crystal; symmetry; method; electronic heat capacity coefficient γel [mJ/(mol K²)]
In3Se4; R-3m; PBEsol with the coupling to phonons; 3.82
Ta4N5; I4/m; PBEsol with the coupling to phonons; 5.92